First-principles data

- (In, Gd)-codoped w-AlN with In on 8.33% and Gd on 8.33% of cation sites, stress-free, one Al40In4Gd4N48 SQS, most favourable unconstrained ferroelectric reversal path identified in a cell of 48 f.u.: r2SCAN (remark: not checked against measurements) switching barrier 78.8 meV per formula unit
- BP (space group F-43m) doped with Be to 2.7×10²¹ cm⁻³ (6.25% substitution of B), periodically repeated neutral dopants, lattice constants fixed at the undoped r2SCAN values, no SOC: LAK on r²SCAN geometries (remark: not checked against measurements; the Fermi level is uncertain) Fermi level below the valence band edge 0.505 eV, Fermi level below the conduction band edge 2.170 eV
- gas-phase protolysis Pt(MeCp)(CH3)(NH2)2 + NH3 → Pt(MeCp)(NH2)3 + CH4: PW6B95-D3(BJ)//ωB97X-D3(BJ) (remark: the same calculation in ωB97M-V missed its lab check on transition metals' reaction enthalpies; a ground state's spin is unsure) reaction enthalpy at 298 K 28.0 kJ/mol
- Ta(NH)I4* + H* → Ta(NH)I3* + HI* on the N-terminated ε-TaN(10-11) surface: RPBE//rev-vdW-DF2 (remark: this method puts whole depositions too far uphill; a pose with a barely broken bond is lower) reaction energy (each species adsorbed separately) 1.80 eV